r²SCAN ΔSCF on r²SCAN+rVV10 geometries run on amorphous InGaZnO4 with 6.9 OH per nm², C atom (in C8H18N2W; bonded to N and 3 C; one of 2 alike) of the adsorbed product of the step O-H* + O-W(NtBu)2(NMe2)* → (O)2W(NtBu)2* + HNMe2 (earlier: W(NtBu)2(NMe2)2 binds at O-H and loses NMe2 as HNMe2), coverage 0.86 per nm² (remark: its lab check passed, but had no case like this; one small patch, and a learned potential made the glass; the surface is metastable, as it has a lower form; the product may have lower forms) finished: core-level C 1s binding energy (from the vacuum level of the adsorbate-free surface, calibrated to one measured line) = 290.82 eV
r²SCAN ΔSCF run on amorphous HfO2 layer between (001)-oriented Ti3AlC electrodes, C atom (bonded to 6 Ti at 2.07 to 2.12 Å; 2.9 Å from the defect's centre; 2.0 Å into the electrode from the electrode's outer plane) at interstitial H (4.0 Å into the electrode from the electrode's outer plane) in a stack (remark: atoms' shifts narrowly missed their lab check; one small model of the interface; the stack's own moments are left out) finished: core-level C 1s binding energy (from the Fermi level, calibrated to one measured line) = 282.16 eV, core-level C 1s binding-energy shift (relative to the mean line inside the electrode without the defect) = 0.07 eV
RPBE ΔSCF on r²SCAN+rVV10 geometries run on bare Pt(111), C atom (bonded to 3 H and C) of intact adsorbed EtOH, coverage 0.94 per nm² finished: core-level C 1s binding energy (from the Fermi level, calibrated to one measured line) = 284.15 eV
PBEsol ΔSCF on r²SCAN+rVV10 geometries run on adsorbate-free β-Si3N4(0001), C atom (bonded to O and Mo; C-O 1.13 Å, C-Mo 2.14 Å) of intact adsorbed Mo(CO)6, coverage 0.67 per nm² (remark: its lab check passed, but had no case like this; the surface is metastable, as it has a lower form; at best metastable, as a reacted form is lower; less sure, as electrons probably drifted into a level that the hole pulls down) finished: core-level C 1s binding energy (from the vacuum level of the adsorbate-free surface, calibrated to one measured line) = 293.14 eV